crystal & symmetry & system & method & remark & result \\
\hline
AlFeMnTi & F$\bar{4}$3m & (110) facet, 6.2 Å slab & PBEsol & doubtful & mean nearest-neighbor separation 2.452 Å; film thickness measured between the outermost atomic centers 4.303 Å; shortest interatomic distance d$_{min}$ 2.385 Å \\
O$_7$PbTi$_3$ & P2$_1$/m & - & PBEsol0 & - & calculated widest band gap in the vicinity of the Fermi level 4.080 eV; calculated highest occupied to lowest unoccupied eigenvalue gap 4.080 eV \\
Br$_3$Cs$_2$F$_2$I & I4mm & - & PET-MAD-S 1.6 (machine-learned potential) & - & E$_{form}$ -1.63 eV atom⁻¹ \\
Mo$_3$S$_2$Te$_6$Ti & Pm & Bi at the Mo position (next to 2 S and 4 Te), substitution level 1/6 & rVV10 & - & substitutional energy 2.93 eV \\
Co$_2$NiPd & P$\bar{6}$m2 & - & HISS & - & calculated band gap 0.00 eV \\
Cl$_2$F$_4$MoNa$_2$ & C2/m & - & r2SCAN & - & theoretical density 2.885 g/cc; mean nearest-neighbor separation 2.124 Å; lattice constant a 7.897 Å; unit cell dimension b 9.144 Å; unit-cell edge length c 6.006 Å; conventional unit-cell parameter β 129.9 deg \\
chalcopyrite As$_2$MgSi & - & Pd at the Mg position, substitution level 1/16 & HSE06 & - & calculated highest occupied to lowest unoccupied eigenvalue gap 1.064 eV \\
Cu$_4$NiZr & F$\bar{4}$3m & neutral Ni-on-Cu antisite, cell size N$_{atoms}$ = 24 & HSE06 & - & DOS within ~0.4 eV of E$_F$ 0.354 states/eV per atom \\
Ti2VSi2Ge & Cmmm & (100) surface, 10.6 Å film & vdW-DF2 & - & DOS within ~0.2 eV of E$_F$ 0.682 states/eV per atom \\
Sn3Si5C6Ge2 & P1 & Pb substituting for Si (site 5 of 5), 1 in 10 & r²SCAN+SOC & doubtful: the cells may differ in a second way, such as a distortion that only some of them made, so their differences needn't come from the stated change & DOS within ~0.4 eV of E$_F$ 0.103 states/eV per atom \\
AuCu & Pm$\bar{3}$m & Pt at the Au position, substitution level 1/16 & BEEF-vdW & - & DOS within ~0.4 eV of E$_F$ 0.298 states/eV per atom \\
Al$_9$Ru$_2$Y$_3$ & Immm & neutral vacant Ru site, 28-atom supercell, elemental reference states & BLYP & doubtful: it includes the strain energy of another functional's geometry & E$_f$ 1.91 eV \\
AgLa$_2$Mg$_4$Pt & Amm2 & (110) facet, 5.8 Å slab & HSE06 & doubtful: it includes the strain energy of another functional's geometry & γ$_{surf}$ 1.04 J m⁻² \\
MoN$_6$Nb$_2$Zr$_3$ & P$\bar{6}$m2 & neutral vacant N site (site 2 of 3), 48-atom supercell, elemental reference states & r²SCAN+SOC & doubtful: it includes the strain energy of another functional's geometry & E$_f$ 3.26 eV \\
CuBiMo2O8 & P1 & neutral Bi-on-Mo antisite (5-fold site), 36-atom cell & optPBE-vdW & doubtful: the moment doesn't fit the electron count, so bands are partly filled on this k-mesh & M$_{tot}$ per cell 1.739 μ_B; maximum spin magnetic moment on a single atom 0.442 μ_B \\
MnP-type IrSi & Pnma & (010) facet, 9.7 Å slab & LDA & doubtful: it includes the strain energy of another functional's geometry & γ$_{surf}$ 2.40 J m⁻² \\
orthorhombic PtSi & - & (110) facet, 4.5 Å slab & WC & doubtful: it includes the strain energy of another functional's geometry & γ$_{surf}$ 1.80 J m⁻² \\
Al$_8$GaInP$_8$Sb$_2$ & C2 & - & HSE06 & doubtful: it includes the strain energy of another functional's geometry & ΔH$_{mix}$ relative to InAl$_4$P$_4$Sb (Imm2) and GaAl$_4$P$_4$Sb (Imm2) 0.986 meV atom⁻¹ \\
TiW2 & I4/mmm & (001) surface, 9.5 Å film & PBEsol & - & calculated band gap 0.00 eV \\
CaMnOS & Cmc2$_1$ & neutral Mn self-interstitial, cell size N$_{atoms}$ = 32 & HSE06 & not the ground state & calculated widest band gap in the vicinity of the Fermi level 0.940 eV; calculated highest occupied to lowest unoccupied eigenvalue gap 0.940 eV; M$_{tot}$ per cell 43 μ_B; maximum spin magnetic moment on a single atom 4.183 μ_B \\
Ge$_3$Ni$_5$Pt$_3$Si$_5$ & Cm & Ru at the Ni position (next to 3 Ge, 3 Ni, 1 Pt and 3 Si), substitution level 1/10 & PBEsol & - & DOS within ~0.4 eV of E$_F$ 0.295 states/eV per atom \\
HgAsP & R3m & - & MACE-MPA-0 (machine-learned potential) & - & atomic volume 27.5 Å³ per atom \\
AuCuGe$_2$La & I$\bar{4}$m2 & (100) facet, 10.7 Å slab & r²SCAN+rVV10+SOC & - & DOS within ~0.2 eV of E$_F$ 0.383 states/eV per atom \\
TiV$_2$ & Fd$\bar{3}$m & neutral vacant Ti site, cell size N$_{atoms}$ = 24 & OFR2 & - & DOS within ~0.4 eV of E$_F$ 1.483 states/eV per atom \\